| Formula | Space group | Theory | Result |
|---|---|---|---|
| ZnAlVO4 | No. 74 | r²SCAN+U | C44 92.7 GPa; C55 118 GPa; C66 61.0 GPa |
| Zr4SiC2As | No. 187 | DFT-r2SCAN | C11 269 GPa; C12 85.8 GPa; C13 118 GPa; C33 285 GPa; C44 125 GPa |
| EuSi (europium monosilicide) | No. 63 | DFT-r2SCAN | magnetic moment 3.58 Bohr magnetons per atom |
| TlYP2S6 | No. 4 | DFT-r2SCAN | pressure derivative of the band gap -194 meV/GPa; theoretical hydrostatic deformation potential of the gap (dE_g/dlnV) 4.42 eV; theoretical direct-gap volume deformation potential aV 3.90 eV; incompressibility K 22.7 GPa |
| LiAg(BF4)2 | No. 164 | DFT-r2SCAN | pressure derivative of the band gap 27.0 meV/GPa; theoretical hydrostatic deformation potential of the gap (dE_g/dlnV) -1.02 eV; theoretical direct-gap volume deformation potential aV -1.07 eV; incompressibility K 37.7 GPa |
| MgZrPd2Al2 | No. 164 | DFT-r2SCAN | absolute value of eQV_zz/h at the zirconium nucleus 22.3 MHz; highest nuclear quadrupole resonance frequency of zirconium 6.70 MHz; Vzz at the Pd nucleus 8.74 ×10²¹ V/m²; quadrupole asymmetry parameter for palladium 0.00; absolute value of eQV_zz/h at the palladium nucleus 140 MHz; highest nuclear quadrupole resonance frequency of palladium 41.9 MHz |
| ScPd6In8 | No. 148 | DFT-r2SCAN | optical dielectric constant (real part, 633 nm) 3.5; imaginary permittivity ε″ at 633 nm 24 |
| Cs2MgZnAs2 | No. 72 | r²SCAN+rVV10 | volume 28.8 Å³ per atom |